Computed values

r2SCAN+rVV10//rev-vdW-DF2 gives the reaction AlH3(N(CH3)3)* → AlH3* + N(CH3)3* on Ru(0001) precovered with 1.3 hfac per nm² (1.59 nm² cell, hfac: hexafluoroacetylacetonate) (remark: the same calculation in rev-vdW-DF2 missed its lab check on clean surfaces' barriers) an apparent activation barrier, referenced to the gas-phase reactant of -3.14 eV. r2SCAN+rVV10//rev-vdW-DF2 predicts that the reaction chd* → cyclo[CH2CHCHCHCHCH]* + H* on Rh(111) precovered with 3.0 PF3 per nm² (1.01 nm² cell, chd: 1,3-cyclohexadiene) (remark: the same calculation in rev-vdW-DF2 missed its lab check on clean surfaces' barriers; any barrier to entering the layer is left out; the saddle is mainly another motion than the bond's breaking; the slab's lower magnetic state isn't used) has an apparent activation barrier, referenced to the gas-phase reactant of -2.37 eV. RPBE//rev-vdW-DF2 predicts that the reaction Mo(PhEt)2* → Mo(cyclo[C(CHCH3)CHCHCHCHCH])(PhEt)* + H* on Mo(321) precovered with 5.4 CO per nm² (1.67 nm² cell, PhEt: ethylbenzene) (remark: the barrier may be too low, as DFT didn't follow the whole path) has an apparent activation barrier, referenced to the gas-phase reactant of 0.10 eV and a transition-state destabilisation relative to the clean surface, both energies referenced to the gas (positive = less stable) of 2.22 eV.